Computed values

r²SCAN+rVV10 gives C$_2$H$_6$ precursor or reactant on a fluorinated monoclinic HfO$_2$($\bar{1}$11) surface with 18.3 fluorine atoms per nm² (molecular adsorbate, areal density 0.76 nm⁻²) (remark: the surface is metastable, as it has a lower form) a minimum nonbonded H(ads)···Hf(surf) distance of 2.96 Å, a largest Δr(C–H) upon adsorption of 0.006 Å and a largest C-C bond length change, adsorbed minus free molecule of -0.001 Å.